First-principles data

Compound & Symmetry & Theory & Shear modulus G [GPa] & Tensile modulus [GPa] & measured \\
\hline
WFeB & Pnma & DFT (r2SCAN) & 176.9 & 440 & - \\
Na4Fe2Mo3O14 & R3m & r2SCAN+U & 29 & 76 & - \\
Fe7Al & C2/m & DFT (r2SCAN) & 89 & 226 & - \\
Y2O3 & P63/mmc & DFT (r2SCAN) & 60 & 157 & Y2O3 (Ia-3): Young's modulus = 175 GPa (298 K); Y2O3 (cubic, Ia-3): shear modulus = 66.3 GPa \\
Li3CoFeS4 & P1 & DFT (r2SCAN) & 21 & 56 & - \\
NdCuO3 & Pbcm & r2SCAN+U & 61 & 160 & - \\
ThZr5Ni2 & Amm2 & DFT (r2SCAN) & 30 & 83 & - \\
Y2Mn3Si & R-3m & DFT (r2SCAN) & 52 & 123 & - \\
MgGe2As2 & I41/amd & r2SCAN+rVV10 & 26 & 69 & - \\
MnCrBO4 & Pnma & r2SCAN+U & 108 & 274 & - \\
FeGaGe & Fddd & DFT (r2SCAN) & 57 & 140 & - \\
Ca3CuO4 & Pmmm & DFT (r2SCAN) & 73 & 182 & - \\